According to B3LYP-D4/C-PCM with no outer waters, aqueous [Ir(C2H3N3)(OH)(H2O)4]²⁺ (octahedral, singlet, ligand bound by 1 ring N, protonated at ring N; ligand, in any protonation state: 1,2,4-triazole) has a distance from the Ir center to the ligand's coordinated ring nitrogen of 2.001 Å, an Ir–O(hydroxo) bond length of 1.996 Å, a shortest Ir–OH2 bond length of 2.067 Å and a maximum Ir–O(water) bond length of 2.136 Å.